rev-vdW-DF2 gives the reaction Pt(acac)2(g) + 3/2 SiH4(g) → Pt(s) + 3/2 SiH3OC(CH3)(CHC(CH3)(O))(g) + 1/2 CH3C(CH2)OH(g) + 1/4 C2H4(g) + 1/2 HCHO(g) (acac: acetylacetonate) (remark: this method missed its lab check, putting depositions too far uphill) a ΔEel for the reaction of -1.10 eV, a Gibbs free energy of reaction at 200 °C and 1 bar partial pressure of each gas of -1.47 eV, a Gibbs free energy of reaction at 300 °C and 1 bar partial pressure of each gas of -1.56 eV and a Gibbs free energy of reaction at 400 °C and 1 bar partial pressure of each gas of -1.65 eV.
optB88-vdW//rev-vdW-DF2 predicts that the process that consumes W(CH3)6(g) and 3 H2(g) and evolves 6 CH4(g) per atom of solid tungsten deposited (remark: this method missed its lab check, putting depositions too far uphill) has a ΔEel for the reaction of -7.00 eV, a Gibbs free energy of reaction at 200 °C and 1 bar partial pressure of each gas of -7.85 eV, a Gibbs free energy of reaction at 300 °C and 1 bar partial pressure of each gas of -8.10 eV and a Gibbs free energy of reaction at 400 °C and 1 bar partial pressure of each gas of -8.34 eV.
optB88-vdW//rev-vdW-DF2 predicts that the reaction Ir(hfac)(CO)2(g) + 5/2 O2(g) → Ir(s) + 5/2 CF2O(g) + 2 CO2(g) + 5/2 CO(g) + HF(g) (hfac: hexafluoroacetylacetonate) (remark: this method missed its lab check, putting depositions too far uphill) has a ΔEel for the reaction of -8.51 eV, a Gibbs free energy of reaction at 200 °C and 1 bar partial pressure of each gas of -12.08 eV, a Gibbs free energy of reaction at 300 °C and 1 bar partial pressure of each gas of -12.78 eV and a Gibbs free energy of reaction at 400 °C and 1 bar partial pressure of each gas of -13.46 eV.
RPBE//rev-vdW-DF2 gives the reaction TiBr4(g) + 2 (CH3)3CNH2(g) → TiN(s) + CH3C(CH2)CH3(g) + CH3C(CH3)NH(g) + 4 HBr(g) + CH3(g) (remark: this method missed its lab check, putting depositions too far uphill) a ΔEel for the reaction of 5.40 eV, a Gibbs free energy of reaction at 200 °C and 1 bar partial pressure of each gas of 1.87 eV, a Gibbs free energy of reaction at 300 °C and 1 bar partial pressure of each gas of 1.29 eV and a Gibbs free energy of reaction at 400 °C and 1 bar partial pressure of each gas of 0.71 eV.
RPBE//rev-vdW-DF2 gives the deposition of Mo5Si3(s) from 5 Mo(C6H6)2(g), 3 SiHCl3(g) and 3 H2(g) with release of 10 C6H6(g) and 9 HCl(g) (remark: this method missed its lab check, putting depositions too far uphill) a ΔEel for the reaction of -5.81 eV, a Gibbs free energy of reaction at 200 °C and 1 bar partial pressure of each gas of -11.63 eV, a Gibbs free energy of reaction at 300 °C and 1 bar partial pressure of each gas of -12.84 eV and a Gibbs free energy of reaction at 400 °C and 1 bar partial pressure of each gas of -14.03 eV.
rev-vdW-DF2 predicts that the reaction Rh(hfac)(CO)2(g) + 17/2 H2(g) → Rh(s) + 4 CO(g) + 3 CH4(g) + 6 HF(g) (hfac: hexafluoroacetylacetonate) (remark: this method missed its lab check, putting depositions too far uphill) has a ΔEel for the reaction of -3.08 eV, a Gibbs free energy of reaction at 200 °C and 1 bar partial pressure of each gas of -5.55 eV, a Gibbs free energy of reaction at 300 °C and 1 bar partial pressure of each gas of -6.24 eV and a Gibbs free energy of reaction at 400 °C and 1 bar partial pressure of each gas of -6.91 eV.
optB88-vdW//rev-vdW-DF2 predicts that the reaction Ni(CH2CHCH2)2(g) + SiH2I2(g) → NiSi(s) + 3 C2H2(g) + 3 H2(g) + I2(g) (remark: this method missed its lab check, putting depositions too far uphill) has a ΔEel for the reaction of 6.31 eV, a Gibbs free energy of reaction at 200 °C and 1 bar partial pressure of each gas of 2.48 eV, a Gibbs free energy of reaction at 300 °C and 1 bar partial pressure of each gas of 1.81 eV and a Gibbs free energy of reaction at 400 °C and 1 bar partial pressure of each gas of 1.14 eV.
optB88-vdW//rev-vdW-DF2 predicts that the reaction Ni(EtCp)2(g) → Ni(s) + 19/2 C(s) + 9/2 CH4(g) (remark: this method missed its lab check, putting depositions too far uphill) has a ΔEel for the reaction of -5.90 eV, a Gibbs free energy of reaction at 200 °C and 1 bar partial pressure of each gas of -7.95 eV, a Gibbs free energy of reaction at 300 °C and 1 bar partial pressure of each gas of -8.33 eV and a Gibbs free energy of reaction at 400 °C and 1 bar partial pressure of each gas of -8.68 eV.